Computed values

| Formula | Symmetry | Functional | Result |
|---|---|---|---|
| HfZrTa2Se8 | C2/m | HSE06+D3(BJ) | electronic DOS in a window of about ±0.4 eV centered on the Fermi energy 0.273 states/eV per atom |
| Ta8Co3C | P422 | OFR2 | electronic DOS in a window of about ±0.4 eV centered on the Fermi energy 0.832 states/eV per atom |
| Co2ZrGe2 | I4/mmm | r2SCAN meta-GGA | electronic DOS in a window of about ±0.4 eV centered on the Fermi energy 0.613 states/eV per atom |
| V2TiWS8 | Pmm2 | r2SCAN meta-GGA | electronic DOS in a window of about ±0.4 eV centered on the Fermi energy 0.346 states/eV per atom; spin polarisation near the Fermi level 26.54 %; largest atomic spin magnetic moment 0.875 μB |